Q: What does rev-vdW-DF2 give for CHNH adsorbed on the Si-terminated NiSi₂(111) surface?
A: The smallest bond length between C of the adsorbate and Si of the surface is 1.93 Å, the smallest bond length between C of the adsorbate and Ni of the surface is 2.06 Å, the smallest bond length between N of the adsorbate and Si of the surface is 1.78 Å, the intra-adsorbate C–H bond length is 1.10 Å, the intra-adsorbate C–N bond length is 1.42 Å and the intra-adsorbate N–H bond length is 1.02 Å.

Task: estimate the r2SCAN + T-matrix and Boltzmann transport result for a Sb substitutional on Zn (Sb(Zn)) in wurtzite zinc(II) oxide (charge state +1, free-carrier scattering neglected, defect concentration 1 × 10²⁰ cm⁻³, directionally averaged) (remark: this method missed its lab check on dopants that give free carriers).
Answer: κ_lat at 300 K with the defects modeled as pure mass disorder 39.9 W/m-K

Task: estimate the r2SCAN-D4//ωB97X-D3(BJ) result for the gas-phase ion-pair formation e⁻ + Si(OMe)4 → Si(OMe)3⁺ + OCH3⁻ + e⁻ (remark: not checked against measurements).
Answer: 0 K thermochemical limit for the reaction 9.78 eV

Task: estimate the HSE06 on r2SCAN geometries result for an O atom (bonded to 1 Ga and 3 Zn at 1.84 to 2.14 Å) in amorphous Ga-Zn oxide (Ga:Zn = 1:1) (defect-free, quenched sample 2) (remark: such values missed their lab check; a learned potential made the glass).
Answer: ¹⁷O NMR quadrupolar coupling parameter C_Q 2.57 MHz

Q: What does PBEsol (partly with r2SCAN force constants) + T-matrix and Boltzmann transport give for a Gd substitutional on Si (Gd(Si)) in zinc-blende carborundum (q = -1, n_def = 1 × 10²⁰ cm⁻³, no scattering by free carriers) (remark: the same calculation in r2SCAN missed its lab check on dopants that give free carriers; the defect's scattering is probably a little low; from a small supercell, whose images affect the defect strongly)?
A: The lattice thermal conductivity at 300 K with a boundary scattering length of 20 nm is 29.7 W/m-K, the lattice thermal conductivity at 300 K with a boundary scattering length of 100 nm is 64.1 W/m-K and the lattice thermal conductivity at 300 K with a boundary scattering length of 1000 nm is 96.1 W/m-K.

Task: estimate the rev-vdW-DF2 result for SiClI₂* → SiI₂* + Cl* on Co/Si-terminated CoSi₂(110).
Answer: r(Cl···Si) of the scissile bond in the transition structure 2.60 Å, transition-state imaginary-mode wavenumber with immobile slab atoms, sign dropped 104 cm-1, net atomic Bader charges summed over the adsorbate in the transition state -0.35 e and zero-point vibrational energy correction to the forward reaction barrier -0.02 eV

Q: What does B2GP-PLYP-D3(BJ)//ωB97X-D3(BJ) give for the loss of one Te atom from Te(SiH₃) to give SiH₃ in the gas phase (remark: not checked against measurements)?
A: The bond dissociation energy D_0 is 2.64 eV.

Q: What does rev-vdW-DF2 give for the reaction IrH(PF3)4(g) + 1/16 chd(g) → Ir(s) + 4 PF3(g) + 3/8 CH4(g) (chd: 1,3-cyclohexadiene) (remark: this method missed its lab check, putting depositions too far uphill)?
A: The E_elec(products) − E_elec(reactants) is 1.59 eV, the Gibbs free energy change at 200 °C for gaseous reactants and products each at 1 bar is -1.13 eV, the Gibbs free energy change at 300 °C for gaseous reactants and products each at 1 bar is -1.65 eV and the Gibbs free energy change at 400 °C for gaseous reactants and products each at 1 bar is -2.17 eV.

Task: estimate the B2GP-PLYP-D3(BJ)//ωB97X-D3(BJ) result for the gas-phase ion-pair formation e⁻ + InMe(iBu) → In(iBu)⁺ + CH3⁻ + e⁻ (remark: not checked against measurements).
Answer: 0 K thermochemical limit for the reaction 7.84 eV

Q: What does r2SCAN+rVV10 give for single Rh atom on unsupported single-vacancy (SV) graphene, one C removed and the 3 vacancy-edge atoms exchanged for N (adsorbed state, relaxed)?
A: The Bader partial charge of rhodium is 0.61 e, the local magnetic moment on the Rh atom from Hirshfeld partitioning is 1.36 μB, the spin moment of the whole cell (N↑ − N↓) is 2 μB and the closest Rh–N distance is 2.06 Å.

Task: estimate the HSE06 ΔSCF on r2SCAN geometries result for a Ga atom (with a share of the trapped electrons; neighbours O at 1.85, 1.91 and 1.95 Å; nearest metal Ga at 2.37 Å; 1.92 Å from the defect) at an O vacancy (charge 0; the missing O was bonded to 3 Ga; nearest metals Ga at 1.7 Å, Ga at 1.9 Å, Ga at 2.4 Å, Ga at 2.8 Å and Zn at 3.3 Å) in a-InGaZnO₄ model prepared by cooling at 3 K/ps (remark: not checked against measurements; a learned potential made the glass).
Answer: Ga 2p binding energy relative to the average for gallium in the defect-free film -0.18 eV

Q: What does r2SCAN+rVV10 give for SO2 adsorbed on α-quartz SiO2(0001) with 9.7 geminal silanols per nm² (coverage 0.70 per nm², intact)?
A: The min. d(H···O), H-bond with surface O-H as the donor is 1.81 Å and the largest change in S-O bond length on adsorption is 0.012 Å.

Task: estimate the r2SCAN meta-GGA result for a Zn atom (bonded to 4 O; 2.92 Å from the defect) at an O vacancy (charge +2; the missing O was bonded to 4 In; nearest metals In at 2.2 Å, In at 2.5 Å, In at 2.6 Å, In at 2.6 Å and Zn at 2.9 Å) in a-InZnO (In:Zn = 1:3) (remark: not checked against measurements; a learned potential made the glass; without the cell's charged background, about 0.2 eV higher per unit of positive charge; with the core hole its sign may differ).
Answer: initial-state Zn 1s core-level binding energy shift relative to the Zn average in the defect-free film 0.36 eV and defect-induced initial-state shift in the Zn 1s binding energy of the same atom 0.11 eV

Q: What does LAK ΔSCF on r2SCAN geometries give for an O atom (neighbours In at 2.10 Å (which has 6 O), In at 2.15 Å (5 O), In at 2.27 Å (6 O), In at 2.28 Å (5 O); 2.4 Å from the defect) at interstitial H (charge -1; as H on metal; nearest metals In at 1.8 Å, In at 2.0 Å, Ga at 2.1 Å, In at 2.6 Å and In at 3.5 Å) in In-Ga-Zn oxide (amorphous, 4:2:3 metal atomic ratio) (remark: not checked against measurements; a learned potential made the glass; usually not the lowest form at this charge; without the cell's charged background, about 0.2 eV higher per unit of positive charge)?
A: The O 1s binding energy relative to the average for oxygen in the defect-free film is -0.56 eV.

Task: estimate the HSE06 on r2SCAN geometries result for a Ga atom (bonded to 4 O at 1.79 to 1.87 Å) in amorphous In-Ga-Zn oxide (In:Ga:Zn = 2:2:1) (defect-free, quenched sample 1) (remark: such values missed their lab check; a learned potential made the glass).
Answer: ⁷¹Ga quadrupole coupling C_Q (eQV_zz/h) 15.4 MHz

Task: estimate the r2SCAN+rVV10 result for the reaction HfCp(NMe2)3 → C11H22HfN3* + H* (by C-H scission; HfCp(NMe2)3 = (cyclopentadienyl)tris(dimethylamido)hafnium) at a full inhibitor layer of ethanol (bound by EtOH → C2H5O* + ½ H2; 6.7 per nm²), less one molecule per cell, on bare W(110) (1.48 nm² cell) (remark: the inhibitors move aside, over an unknown barrier; the reference layer relaxed to a lower form).
Answer: Bader net atomic charge of the reacting W at the saddle point 0.17 e, Bader net atomic charge of the reacting C at the saddle point 0.26 e and Bader net atomic charge of the reacting H at the saddle point -0.28 e

Task: estimate the r2SCAN-D4//ωB97X-D3(BJ) result for the reaction GaF(OH)₂(g) + e⁻ → GaF(OH)⁺(g) + OH⁻(g) + e⁻ (remark: not checked against measurements).
Answer: 0 K thermochemical limit for the reaction 11.11 eV

Q: What does r2SCAN+rVV10 give for the 4-formula-unit SrTiO₃ perovskite supercell with 1 La substituted for Sr and 1 Al for Ti (most stable of the configurations considered, (001) layer under -2% equibiaxial strain, sp. gr. P2, a ≤ b (pseudocubic)) (remark: not checked against measurements; for one orientation of the dopants)?
A: The a is 3.788 Å, the lattice constant b is 3.788 Å, the c is 3.944 Å, the formula unit volume V_fu is 56.58 Å³ and the mean interoctahedral B–X–B bond angle is 170.9 degrees.

Task: estimate the rev-vdW-DF2 result for HCOOH(ads) → CHOH(ads) + O(ads) on Rh(111) at a CO precoverage of 9.9 nm⁻² (surface cell area 1.01 nm²) (remark: this method missed its lab check on clean surfaces' barriers; the barrier may be too high, as the path starts above the reactants' lowest state; the clean surface's value is doubtful).
Answer: E_TS(covered) − E_TS(clean), both relative to the gas phase 0.80 eV

Q: What does harmonic transition-state theory on optB88-vdW//rev-vdW-DF2 give for the reaction Ni(CH2CHCH)(Cp)* → Ni(Cp)* + CH2CHCH* on Ni-terminated δ-Ni2Si(100) (axes b < a < c) (remark: the same calculation in rev-vdW-DF2 missed its lab check on barriers)?
A: The 200 °C forward rate constant, log10(k/s⁻¹) is 9.4, the 300 °C forward rate constant, log10(k/s⁻¹) is 10.1, the 400 °C forward rate constant, log10(k/s⁻¹) is 10.6 and the log10 of the reverse reaction rate per site in s⁻¹ at unit coverages and 300 °C is 9.4.

Task: estimate the HSE06 + one-dimensional multiphonon theory result for a Ge substitutional on N (Ge(N)) in beta-trisilicon tetranitride (N site with 3 Si ligands, mean bond length 1.74 Å, net spin moment 0 μB when the charge is +3 and 1 μB when it is +2, metastable geometry at charge +2) (remark: it has rearranged away from the named sites; one charge is never the lowest (negative U); the repulsion is overstated; such values missed their lab check badly, and real capture can be far faster).
Answer: direct non-radiative multiphonon capture cross-section for holes at 300 K, defect initially in charge state +2 5.1e-22 cm², direct non-radiative multiphonon capture cross-section for holes at 150 K, defect initially in charge state +2 5.7e-24 cm², direct non-radiative multiphonon capture cross-section for holes at 450 K, defect initially in charge state +2 3.9e-21 cm², hole capture coefficient C_p at 300 K by direct multiphonon capture, initial charge state +2 5.9e-15 cm³/s and activation energy of the hole capture cross section near 300 K for charge state +2 0.14 eV

Q: What does LC-ωPBE-D3(BJ)/SMD//B3LYP-D4 with no outer waters give for the aqueous conversion of [Sr(C6H5O7)(H2O)5]⁻ (dodecahedral, singlet, ligand bound by 1 alcohol OH and 2 carboxyl O, protonated at coordinated alcohol O) to [Sr(C6H5O7)(H2O)6]⁻ (square antiprismatic, singlet, ligand bound by 2 carboxyl O, protonated at alcohol O) (balanced by liquid water; ligand, in any protonation state: citrate) (remark: not checked against measurements)?
A: The standard Gibbs energy change (ΔG°, 25 °C) is 21.0 kJ/mol.

Q: What does r2SCAN+rVV10 give for the etch step Cl2(g) → Cl (near the surface, with no covalent bond to it) + Cl (on a further Si), with none of the surface's bonds parted (the first reaction of Cl2 near the Si-Ge back bond of (*Ge)SiCl3; once the site has reacted with 2 Cl2; Ge in place of two of the site's Si neighbours) on Si(100)-(2×1), with one Cl on each dimer atom (1.18 nm² cell) (remark: this method missed its lab check on barriers; a higher saddle may lie on the way; another bond may react more easily; includes the strain of a crowded layer; the product is barely a minimum)?
A: The transition-state energy relative to the final state, E_TS − E_FS is 0.01 eV.

Q: What does transition-state theory on r2SCAN+rVV10 give for tetrakis(dimethylamido)hafnium adsorbed on a full inhibitor layer of methanethiol (bound by MeSH + OH* → CH3S* + H2O; 3.3 per nm²) on amorphous HfO2 with 6.7 OH per nm² (1.19 nm² cell, gas at 10 Pa) (remark: not checked against measurements; one patch of a glass that a learned potential made; with estimated vibrations)?
A: The base-10 logarithm of the equilibrium fractional coverage of the intact adsorbate at 250 °C, without reactions is -12.0.